DFT results

[r2SCAN ΔSCF on r2SCAN+rVV10 geometries] hydroxylated wurtzite ZnO(0001), with 5.6 bridging OH per nm², surface Zn atom (bonded to 4 O; 1.1 Å below the adsorbate-free surface's top heavy atom; one of 3 alike) beside reacted AlCl3 (split into AlCl2 (on O and Zn) and Cl (on Zn)), coverage 0.92 per nm² (remark: its lab check passed, but had no case like this; the slab has an unscreened polarization field; the slab's own field lowers the top's lines by roughly 0.2 eV against the substrate's; other products may be lower): EB(Zn 2p3/2) − EB(substrate Zn 2p3/2) = 0.46 eV, Zn 2p3/2 XPS shift due to initial-state effects, measured from the substrate's own peak = 0.16 eV